Calculated properties

harmonic transition-state theory on optB88-vdW//rev-vdW-DF2 gives the reaction CC(O)CC(O)O* → OC(O)CCO* + C* on Ir(100) (remark: the same calculation in rev-vdW-DF2 missed its lab check on barriers) a log10 k$_f$(200 °C) in s⁻¹ of 3.7, a log10 k$_f$(300 °C) in s⁻¹ of 5.5, a log10 k$_f$(400 °C) in s⁻¹ of 6.7 and a log₁₀(k_−1/s⁻¹), reverse step, per site with θ = 1 for each reacting adsorbate, T = 300 °C of 2.4.
harmonic transition-state theory on RPBE//rev-vdW-DF2 predicts that the reaction ScI3* + Si* → ScI2* + SiI* on Sc/Si-terminated ScSi(010) (axes c < a < b) (remark: no saddle, and the path may rise further) has a log₁₀(k$_1$/s⁻¹), forward step, per site with θ = 1 for each adsorbed reactant, T = 200 °C of -7.0, a log₁₀(k$_1$/s⁻¹), forward step, per site with θ = 1 for each adsorbed reactant, T = 300 °C of -3.6, a log₁₀(k$_1$/s⁻¹), forward step, per site with θ = 1 for each adsorbed reactant, T = 400 °C of -1.3 and a log₁₀(k_−1/s⁻¹), reverse step, per site with θ = 1 for each reacting adsorbate, T = 300 °C of 8.5.
harmonic transition-state theory on RPBE//rev-vdW-DF2 predicts that dissociation of adsorbed CH$_2$OH into CHOH* and H* on Al-terminated NiAl(100) has a log10 k$_f$(200 °C) in s⁻¹ of -0.3, a log10 k$_f$(300 °C) in s⁻¹ of 2.1, a log10 k$_f$(400 °C) in s⁻¹ of 3.8 and a log₁₀(k_−1/s⁻¹), reverse step, per site with θ = 1 for each reacting adsorbate, T = 300 °C of 4.3.
harmonic transition-state theory on optB88-vdW//rev-vdW-DF2 gives the reaction Al(CH3CH(CH2)CH3)2(CH3O)* → Al(CH3CH(CH2)CH3)2* + CH3O* on Al-terminated D023-ZrAl3(110) (remark: the same calculation in rev-vdW-DF2 missed its lab check on barriers) a log10 k$_f$(200 °C) in s⁻¹ of 5.5, a log10 k$_f$(300 °C) in s⁻¹ of 6.9, a log10 k$_f$(400 °C) in s⁻¹ of 7.9, a log₁₀(k_−1/s⁻¹), reverse step, per site with θ = 1 for each reacting adsorbate, T = 300 °C of 7.3 and a log10 of the reaction probability per gas-surface collision at 300 °C of 0.0.
harmonic transition-state theory on r2SCAN+rVV10//rev-vdW-DF2 gives the reaction Al(CH3)3* → Al(CH3)2* + CH3* on Al/Rh-terminated RhAl(110) precovered with 5.9 Cl per nm² (1.01 nm² cell) (remark: the same calculation in rev-vdW-DF2 missed its lab check on clean surfaces' barriers; the layer rearranges into a higher form than its reference, and a lower one may exist) a log10 k$_f$(200 °C) in s⁻¹ of 9.2, a log10 k$_f$(300 °C) in s⁻¹ of 10.0, a log10 k$_f$(400 °C) in s⁻¹ of 10.5, a log₁₀(k_−1/s⁻¹), reverse step, per site with θ = 1 for each reacting adsorbate, T = 300 °C of 6.1 and a log10 of the reactive sticking coefficient at 300 °C, neglecting site blocking by the layer of -0.6.
harmonic transition-state theory on RPBE//rev-vdW-DF2 predicts that the reaction CH$_3$CH(CH$_3$)OH* → CH$_3$C(CH$_3$)OH* + H* on Mo(110) with 1.1 toluene per nm² preadsorbed (1.75 nm² surface supercell) (remark: may be too fast, as any rise to the separated fragments isn't counted) has a log10 k$_f$(200 °C) in s⁻¹ of 1.5, a log10 k$_f$(300 °C) in s⁻¹ of 3.4 and a log10 k$_f$(400 °C) in s⁻¹ of 4.7.
harmonic transition-state theory on optB88-vdW//rev-vdW-DF2 predicts that CH$_3$CH(CH$_3$)NCHCNC(CH$_3$)CH$_3$(a) → CH$_3$CH(CH$_2$)NCHCNC(CH$_3$)CH$_3$(a) + H(a) on CoSi$_2$(110)-Co/Si (remark: the same calculation in rev-vdW-DF2 missed its lab check on barriers) has a log10 k$_f$(200 °C) in s⁻¹ of 2.6, a log10 k$_f$(300 °C) in s⁻¹ of 4.3, a log10 k$_f$(400 °C) in s⁻¹ of 5.4 and a log₁₀(k_−1/s⁻¹), reverse step, per site with θ = 1 for each reacting adsorbate, T = 300 °C of 4.6.
harmonic transition-state theory on RPBE//rev-vdW-DF2 gives *Al(CH$_3$)Cl$_2$ → *Al(CH$_3$)Cl + *Cl over Co(0001) (remark: a bond is so stretched that an adsorbate may be little more than its pieces; further bonds break past the saddle) a log10 k$_f$(200 °C) in s⁻¹ of 12.0, a log10 k$_f$(300 °C) in s⁻¹ of 12.1 and a log10 k$_f$(400 °C) in s⁻¹ of 12.1.